DFT results

We ran r²SCAN on monoclinic Ni2Pt3Fe4Mn [C2/m] and found that its average DOS within approximately ±0.4 eV of the Fermi level is 0.614 states/eV per atom, its spin polarisation of the electronic states near the Fermi level is -56.02 % and its maximum local spin moment is 3.804 μ_B.
When Mo substituting for W in TaWSe4 [P-6m2] (1 in 4) is calculated with r²SCAN+rVV10, the ΔE_sub is -0.46 eV.
When tetragonal In3Ir [P4_2/mnm] is calculated with GGA-PBEsol, the average DOS within approximately ±0.4 eV of the Fermi level is 0.311 states/eV per atom.
When a freestanding sheet of trigonal Nb2CSe2 [P-3m1] (layer count 1) is calculated with PET-OMat-S (machine-learned potential) (remark: doubtful: it includes the strain energy of another functional's geometry), the formation enthalpy is -0.78 eV per atom.
We ran r²SCAN on Sc2SbAsO6 [Pm] and found that its CBM effective mass is 0.80 m0.
When the (100) surface of TaNiGe [Pnma] (12.4 Å film) is calculated with GGA-PBEsol, the average DOS within approximately ±0.2 eV of the Fermi level is 0.836 states/eV per atom.
We ran SCAN+rVV10 on monoclinic Hf6C3O2 [C2/m] and found that its average DOS within approximately ±0.4 eV of the Fermi level is 0.270 states/eV per atom.
We ran BLYP on the (110) face of cubic MnV3 [Fm-3m] (4.1 Å thick layer) and found that its average DOS within approximately ±0.2 eV of the Fermi level is 1.256 states/eV per atom.
We ran PBEsol+DMFT on the (110) face of tetragonal Ni8Pt [I4/mmm] (10.6 Å thick layer) and found that its largest long-lived d-shell local moment in the paramagnetic state is 0.754 μ_B, its maximum equal-time d-shell moment is 1.049 μ_B and its mass enhancement m*/m is 3.399.
In the lab, undoped GeSe2 (amorphous) shows an optical gap of 2.18 eV (298 K, Tauc gap). When tin on the germanium site (Sn_Ge) in tetragonal GeSe2 [I-42d] (1 out of 10) is calculated with TPSSh, the computed widest DOS gap near the Fermi level EF is 2.451 eV and the computed energy gap between occupied and unoccupied states is 2.451 eV.
When tetragonal V3Ti3C5N [P4/mmm] is calculated with HSE, the maximum local spin moment is 1.236 μ_B.
When Sc2FeIn [P4/mmm] is calculated with LDA (remark: doubtful: it includes the strain energy of another functional's geometry), the formation enthalpy is -0.40 eV per atom.